First-principles data

| Compound | Case | Theory | Remark | Result |
|---|---|---|---|---|
| α-cristobalite SiO2(101) with 4.9 single Si-OH groups per nm² | reaction O-H* + O-ZrCl3* → (O)2ZrCl2* + HCl (later ligand exchange; following O-H* + ZrCl4 → O-ZrCl3* + HCl; the grafted Zr is bonded to one O and one OH of the surface), 1.63 nm² supercell | r2SCAN+rVV10 | this method missed its lab check on barriers | energy barrier 0.68 eV; reverse barrier height with respect to the products in their adsorbed state 0.11 eV; overall reaction barrier, maximum energy rise from any state to a subsequent state, including product desorption 0.80 eV |
| bare (10-10) facet of AlN | etch step *AlCl2 + Cl2(g) → *AlCl2-Cl + Cl (on 1 Al and 1 N), where Cl is shared with Al (Cl2 splitting its Cl-Cl bond; once the site has reacted with 2 Cl2), 0.93 nm² supercell | rev-vdW-DF2//r2SCAN+rVV10 | not checked against measurements; a barrierless path may exist; a higher saddle may lie on the way; a lower path may exist; the saddle covers only a later part of the step | reaction barrier with respect to the path's starting point 0.09 eV; transition-state energy relative to the separated reactants -2.95 eV |
| amorphous phase of TiSi2O6 | reaction Si-O + H2O → Si-OH + H-O of one molecule with one Si-O bond, for cleavage of one typical 1.61 Å bond between the Si under attack (bound to 4 O) and the departing O (bound to 1 Si and 1 Ti, bond angle 139°) | r2SCAN on r2SCAN+rVV10 geometries | barely checked against measurements; a learned potential made the glass; other bonds change too; probably about 0.2 eV too low, to judge by coupled cluster on molecules; the search is unsure in glasses with a metal; the attacked bond doesn't fully break; a higher saddle may lie on the way | reaction barrier measured from the molecule's most stable state beside the bond 1.38 eV |
| Ti(0001) with 3.4 I/nm² on the terrace | etch step *TiI + *I → TiI2(g) (the Ti is an adatom, and takes I from the terrace), 1.19 nm² supercell | rev-vdW-DF2//r2SCAN+rVV10 | not checked against measurements; its electronic state is in doubt; r2SCAN+rVV10's magnetism here may be an artefact; the saddle may be that of another motion | reaction barrier -0.06 eV |
| uncovered Ta(110) surface | reaction NH3 → NH2* + H* (dissociative adsorption), 1.23 nm² supercell | rev-vdW-DF2//r2SCAN+rVV10 | r2SCAN+rVV10 missed its lab check on barriers | ΔE‡ (from the adsorbed state) 0.67 eV; transition-state energy relative to the separated reactants -0.40 eV; Ea,rev 1.95 eV |
| otherwise clean GaN(10-10) surface | reaction GaCl2* + H* → GaCl* + HCl(g) (elimination from an adsorbed fragment; the group's Cl leaves with the other site's H) at two bonded surface atoms (Ga-H and N-GaCl2), 1.32 nm² supercell | HSE06-D3(BJ)//r2SCAN+rVV10 | not checked against measurements; the products lie above the transition state; the saddle covers only part of the step; the surface rearranged as it relaxed | energy barrier 0.64 eV; overall reaction barrier, maximum energy rise from any state to a subsequent state, including product desorption 1.95 eV |
| hydroxylated wurtzite ZnO(0001) with 5.6 bridging OH/nm² | reaction O-SnBr3* + H2O → O-SnBr2(OH)* + HBr (co-reactant's ligand exchange; following O-H* + SnBr4 → O-SnBr3* + HBr; the grafted Sn is bonded to one O and one OH of the surface), 1.08 nm² supercell | rev-vdW-DF2//r2SCAN+rVV10 | r2SCAN+rVV10 missed its lab check on barriers; a lower path may exist; other bonds change too; the barrier may be largely the molecule's release from another site; the polar slab has an unscreened field; the products lie above the transition state; the reference surface relaxed to a lower form; the saddle covers only part of the step; the saddle may be that of another motion | ΔE‡ (from the adsorbed state) 1.02 eV; transition-state energy relative to the separated reactants -0.21 eV; overall reaction barrier, maximum energy rise from any state to a subsequent state, including product desorption 1.84 eV |
| otherwise H-covered diamond(111) | reaction CH3* + H* → CH4(g) (recombinative desorption) at two neighbouring top atoms (C-CH3 and C-H), cell area 0.88 nm² | RPBE//r2SCAN+rVV10 | r2SCAN+rVV10 missed its lab check on barriers; a spin crossing wasn't calculated | energy barrier 3.30 eV |